formula	space group	case	method	remark	result
tetragonal La3Nb2N6	#139	r2SCAN-relaxed structure	HSE06 + Boltzmann transport with a constant mean free path	not checked against measurements	transverse orbital magnetoresistance Δρ/ρ (averaged over three axes, with field times mean free path at 100 T nm) 0.47 %; transverse orbital magnetoresistance Δρ/ρ (averaged over three axes, with field times mean free path at 1000 T nm) 29 %; longitudinal orbital magnetoresistance Δρ/ρ (averaged over three axes, with field times mean free path at 100 T nm) 0.22 %; longitudinal orbital magnetoresistance Δρ/ρ (averaged over three axes, with field times mean free path at 1000 T nm) 11 %
a shorted capacitor of tetragonal (P4mm) BaTiO3 (001) between Au(001) electrodes	-	16 cation planes thick, ending in TiO2 below and BaO above, fcc Au strained to fit the film, abrupt single-domain model, polarized toward the top interface, planes counted from the interface that the polarization points away from	r2SCAN+rVV10	not checked against measurements	density of states at the Fermi level in cation plane 7 2.8e-05 per eV per cation; density of states at the Fermi level in cation plane 8 2.1e-07 per eV per cation; density of states at the Fermi level in cation plane 9 7.8e-06 per eV per cation; density of states at the Fermi level in cation plane 10 1.7e-07 per eV per cation; density of states at the Fermi level in cation plane 11 5.6e-05 per eV per cation; density of states at the Fermi level in cation plane 12 3.8e-06 per eV per cation
Si(001)-(2×1):H surface, apart from the reacting sites	-	reaction Si2H5* → SiH* + SiH4(g) (elimination from an adsorbed fragment; the group's SiH3 leaves with one of its own H atoms) at the two atoms of one dimer (Ge-Si2H5 and Ge-H), A = 2.36 nm² per surface cell	ωB97M-V//r2SCAN+rVV10	not checked against measurements	reaction energy (to the separated products) 1.99 eV; reaction energy (to the adsorbed products, before desorption) 1.83 eV; desorption energy of the gaseous product 0.16 eV
Cl-covered Si(100)-p(2×1) with all dimers doubly occupied (one Cl per dimer Si)	-	surface Si atom (bonded to 3 Si, and to N of the adsorbate; 1.8 Å below the adsorbate-free surface's top heavy atom; one of 2 alike) beside reacted Sn(NMe2)4 (split into C4H12Cl2N2Sn (with Cl2 from the slab, with no bond to the surface) and 2 × C2H6N (on Si)), surface coverage 0.85 nm⁻²	r2SCAN ΔSCF on r2SCAN+rVV10 geometries	its lab check passed, but had no case like this; other products may be lower	core-level Si 2p3/2 binding energy (from the vacuum level of the adsorbate-free surface, calibrated to one measured line) 105.45 eV; core-level Si 2p3/2 binding-energy shift (relative to the substrate's own line) 0.52 eV; initial-state part of the Si 2p3/2 shift (relative to the substrate's own line) 0.25 eV; final-state (screening) part of the Si 2p3/2 shift (relative to the substrate's own line) 0.27 eV
beta-tungsten monoboride	#63	-	DFT (r2SCAN)	not checked against measurements	share of the projected density of states at the Fermi level (W s orbitals) 1 %; share of the projected density of states at the Fermi level (W p orbitals) 1 %; share of the projected density of states at the Fermi level (W d orbitals) 85 %; share of the projected density of states at the Fermi level (B s orbitals) 1 %; share of the projected density of states at the Fermi level (B p orbitals) 13 %
reaction of [Ag(H2O)5]⁺ with C3H3N2⁻ in water yielding dissolved [Ag(C3H4N2)(OH)] plus 4 H2O	-	ligand, in any protonation state: imidazole	LC-ωPBE-D3(BJ)/SMD//B3LYP-D4 with no outer waters	the same calculation in ωB97M-V/SMD missed its lab check; the method's mean absolute error on like measurements is 8.8 log units; a structure keeps a stray imaginary mode	log10 of the binding constant at 25 °C 18.0
SbOCl + O⁺ + 2e⁻ channel in the electron ionization of gas-phase SbO2Cl	-	-	ωB97M-V//ωB97X-D3(BJ)	not checked against measurements	thermochemical threshold energy at 0 K 15.83 eV
SrTiO3/LaAlO3 superlattice (perovskite structure, (111) orientation)	-	alternating layers 1 and 1 cation planes thick, mechanically free	DFT-PBEsol	not checked against measurements	energy relative to 0.5 perovskite SrTiO3 + 0.5 perovskite LaAlO3 39.2 meV per formula unit
cubic Ir3Ta	#221	glide on (001) with slip vector 1/2[110], slip between atomic layers separated by 1.95 Å	PBEsol on r2SCAN geometries	not checked against measurements	unstable stacking fault energy (relaxed only along the normal) 2072 mJ/m²; fault energy after the whole slip (relaxed only along the normal) 636 mJ/m²
2H-phase WSe2 (P63/mmc) with 3.12% V-for-W substitution (dopant concentration 5.0×10²⁰ cm⁻³)	-	ordered uncharged dopants in a bulk layered crystal, r2SCAN+rVV10-optimized lattice of the undoped material, spin-orbit effects ignored	TASK on r2SCAN+rVV10 geometries	not checked against measurements	dopant scattering potential for holes (rms matrix element times cell volume, between states 0.95 Å⁻¹ apart and 0.27 eV from the band edge) 53 eV Å³
zincblende indium phosphide	-	iron on the indium site (Fe_In), total magnetic moment 5 μB for q = 0 and 4 μB for q = -1	r2SCAN + one-dimensional multiphonon theory with HSE06 coupling	this level is far from its measurements; other routes probably dominate; such values missed their lab check badly, and real capture can be far faster	direct multiphonon capture cross-section at 300 K (electron capture at charge 0) 1.3e-20 cm²
atomic F adsorbate on a bare amorphous InGaZnO4 slab	-	coverage of 0.86 nm⁻²	r2SCAN+rVV10	one small patch, and a learned potential made the glass	net Bader charge on the adsorbate -0.77 e; vacuum level shift on adsorption -0.03 eV; magnitude of the adsorbate's Hirshfeld spin moment 0.00 μB
isolated slab with 6 metal-atom layers built from bulk P21/c Hf0.5Zr0.5O2 in the (100) orientation	-	ordering: alternating Hf/Zr planes, surface substitution: O → 2 Cl, substitutions per face per cell: 1, cell area: 27 Å²	r2SCAN+rVV10	not checked against measurements	effective coordination number in cation layer 1 (counted from the surface, mean of both faces) 5.7; effective coordination number in cation layer 2 (counted from the surface, mean of both faces) 6.7; effective coordination number in cation layer 3 (counted from the surface, mean of both faces) 6.7
NiAl(110) (clean surface)	-	Mo atom (bonded to O and 4 Cl, and to Ni of the surface) of intact adsorbed MoOCl4, surface coverage 1.08 nm⁻²	r2SCAN ΔSCF on r2SCAN+rVV10 geometries	its lab check passed, but had no case like this; may be in another magnetic state; its calibration, in a metal, may not carry over; at best metastable, as a reacted form is lower; less sure for a transition metal in a compound	core-level Mo 3d5/2 binding energy (from the Fermi level, calibrated to one measured line) 229.00 eV
P21/c HfO2 with 3.12% of the cations replaced by Mg, charge-balanced by O vacancies at 1.56% site concentration	-	polar-phase (001) in-plane lattice, ε∥ = +3%, this phase in its lowest-energy epitaxial orientation, single quasirandom Hf31MgO63 supercell	r2SCAN+rVV10	not checked against measurements	shortest edge of the pseudocubic cell 5.077 Å; middle edge of the pseudocubic cell 5.166 Å; longest edge of the pseudocubic cell 5.379 Å
cubic ruthenium aluminide	#221	Ge substituting for Al at the (110) antiphase boundary, shift vector 1/2[1-11], laterally offset from the ideal fault structure	DFT (r2SCAN)	-	Bader charge of Ge (on the site nearest the fault plane) 0.14 e; distance from Ge to its nearest atom (on the site nearest the fault plane) 2.5 Å; distance from Ge to its nearest atom (far from the fault) 2.554 Å; relaxation volume (far from the fault) 0.1 Å³
bare Mo(110)	-	C atom (in C8H10O2Ru; bonded to 3 H and C; one of 2 alike) of the adsorbed product of the step Ru(dmbd)(CO)3 → Ru(dmbd)(CO)2* + CO* (dmbd = 2,3-dimethylbutadiene), coverage 0.89 per nm²	RPBE ΔSCF on r2SCAN+rVV10 geometries	its lab check passed, but had no case like this; the product may have lower forms; a charge-transfer final state, so the main line may lie higher	core-level C 1s binding energy (from the Fermi level, calibrated to one measured line) 284.89 eV
Si–O bond cleavage in Si(OSiH3)2(OH)-OSiH3 (a cluster model of SiO2) by aqueous F⁻ in the presence of NH4⁺	-	3 additional explicit water molecules, 1 M preassociated etchant, associative pathway	LC-ωPBE-D3(BJ)/SMD//B3LYP-D4	this method missed its lab check; the change with temperature is unreliable	log10 of the Eyring rate per bond in s⁻¹ (80 °C, 1 mol/L of preassociated etchant) 0.0
MoOCl2 adsorbed on Si-terminated tetragonal MoSi2(112)	-	-	rev-vdW-DF2	this method missed its lab check on binding energies; some starts fell apart, so it may be short-lived	harmonic free energy of adsorption at 10 Pa (200 °C) -2.58 eV; harmonic free energy of adsorption at 10 Pa (300 °C) -2.28 eV; harmonic free energy of adsorption at 10 Pa (400 °C) -1.98 eV
rutile MgF2	P42/mnm	Y on Mg's site, with the pure elements as reservoirs	hybrid DFT (HSE06)	a hybrid suits this metal reservoir poorly; not checked against measurements	formation energy with Fermi level in mid gap -1.94 eV; most stable charge with Fermi level in mid gap 1 e; formation energy with Fermi level at valence band top (charge +1) -6.67 eV; formation energy with Fermi level at valence band top (charge 0) 2.08 eV
gas-phase reaction HfCpCl3 + C6H5OH → Hf(OC6H5)Cl3 + CpH	-	second reactant: a molecular model of a phenolic hydroxyl; surface modeled: an oxidised carbon mask, or a resist	ωB97X-D3(BJ)	-	activation entropy at 298 K and 1 bar (from separated reactants, singlet path) -186.0 J/(mol K); zero-point contribution to the activation enthalpy (from separated reactants, singlet path) -13.9 kJ/mol
amorphous In-Ga-O with In:Ga = 1:5	-	O atom (bonded to 3 Ga at 1.85 to 1.94 Å), no defects, quench #1	HSE06 on r2SCAN geometries	such values missed their lab check; a learned potential made the glass	quadrupole coupling C_Q of ¹⁷O 4.85 MHz
reaction Pt(CH3)2(cod)(g) + SiH3CH3(g) → PtSi(s) + 11/2 C2H2(g) + 13/2 H2(g)	-	cod: 1,5-cyclooctadiene	r2SCAN+rVV10//rev-vdW-DF2	this method missed its lab check, putting depositions too far uphill	electronic reaction energy 14.16 eV; reaction free energy with each gas at 1 bar (200 °C) 5.81 eV; reaction free energy with each gas at 1 bar (300 °C) 4.39 eV; reaction free energy with each gas at 1 bar (400 °C) 2.95 eV
0.25 ML O(fcc)/Ir(111)-(2×2)	-	surface Ir atom (bonded to 9 Ir, and to O of the adsorbate; 1.2 Å below the adsorbate-free surface's top heavy atom; one of 2 alike) beside reacted Si(OEt)4 (split into C6H15O3Si (on Ir and O) and C2H5O (on Ir)), surface coverage 0.98 nm⁻²	PBEsol ΔSCF on r2SCAN+rVV10 geometries	its lab check passed, but had no case like this; other products may be lower	core-level Ir 4f7/2 binding energy (from the Fermi level, calibrated to one measured line) 60.69 eV; core-level Ir 4f7/2 binding-energy shift (relative to the substrate's own line) -0.12 eV
Al2O3 on In-terminated InP(001)	-	O atom (bonded to 3 Al at 1.76 to 1.94 Å; 5.8 Å into the amorphous Al2O3 from the interface) in a stack	HSE06 ΔSCF	atoms' shifts narrowly missed their lab check; one small model of the interface	core-level O 1s binding-energy shift (relative to the mean line inside the amorphous Al2O3) 0.09 eV
rutile TiO2	P42/mnm	Al on Ti's site, charge 0, spin 1/2, about C1 symmetry, nucleus: Ti with 6 O at 1.82 to 2.16 Å, 2.16 Å from the atom with the most spin	DD-PBE0 on HSE06 geometries	-	isotropic ⁴⁷Ti hyperfine coupling a 2.41 MHz; axial ⁴⁷Ti hyperfine coupling b (A∥ = a + 2b) 0.15 MHz; quadrupole coupling eQVzz/h of ⁴⁷Ti 22.0 MHz; net spin on the atom (in its Voronoi cell) -0.016 electrons
fluorite-type cobalt disilicide	-	rhenium on the cobalt site (Re_Co)	DFT-PBEsol	not checked against measurements	change in formation energy at a hydrostatic volume change of -1.5% 177 meV; change in formation energy at a hydrostatic volume change of +1.5% -170 meV; change in formation energy at -2% biaxial strain in the (001) plane in the most favourable orientation -37 meV; change in formation energy at +2% biaxial strain in the (001) plane in the most favourable orientation -374 meV; change in formation energy at -1% strain under uniaxial stress along [100] in the most favourable orientation -35 meV; change in formation energy at +1% strain under uniaxial stress along [100] in the most favourable orientation -82 meV
an O vacancy near the interface of amorphous HfO2 on amorphous InGa3Zn2O8	-	3.4 Å into the amorphous HfO2 from interface 1, at a site bonded to 4 Hf, Fermi level at the VBM of amorphous InGa3Zn2O8, against O2 molecules	hybrid DFT (HSE06)	one site in one model; not converged with the cell's size; a lower structure may be missing; not checked against measurements	formation energy (charge +2) -3.84 eV
gas-phase EI fragmentation CFClBr2 + e⁻ → [CFBr2]⁺ + Cl + 2e⁻	-	-	ωB97M-V//ωB97X-D3(BJ)	-	thermochemical threshold energy at 0 K 11.16 eV
the reaction SiF3N(CH3)2* → N(CH3)2* + SiF3* on Si-terminated TaSi2(10-12)	-	-	harmonic transition-state theory on r2SCAN+rVV10//rev-vdW-DF2	the same calculation in rev-vdW-DF2 missed its lab check on barriers	log10 of the forward rate constant in s⁻¹ (200 °C) 8.2; log10 of the forward rate constant in s⁻¹ (300 °C) 8.8; log10 of the forward rate constant in s⁻¹ (400 °C) 9.2; log10 of the backward rate constant in s⁻¹ (300 °C, per site at unit coverages) 3.2; log10 of the reaction probability per collision from the gas (300 °C) -3.5
the reaction Al(Me-amd)(CH3)* → Al(Me-amd)* + CH3* on Ru(0001)	-	Me-amd: N,N'-dimethylacetamidinate	RPBE//rev-vdW-DF2	this method puts whole depositions too far uphill	reaction energy (each species adsorbed separately) 0.50 eV
organosilicate glass (SiCOH) with one methyl group to three Si (modelled as Si30C10O55H30)	-	reaction Si-CH3 + H2O → Si-OH + CH4 of one molecule with one Si-CH3 bond, at one 1.83 Å bond picked as typical, with the attacked Si bonded to 3 O and 1 C, and the leaving C to 3 H and 1 Si at angles of 110°, 111° and 111° to the bond	rev-vdW-DF2 on r2SCAN+rVV10 geometries	barely checked against measurements; the glass is a bond-switching model; probably about 0.2 eV too low, to judge by coupled cluster on molecules	transition-state energy (relative to the free gas and the empty glass) 1.67 eV; activation barrier (from the molecule's lowest state beside the bond) 2.13 eV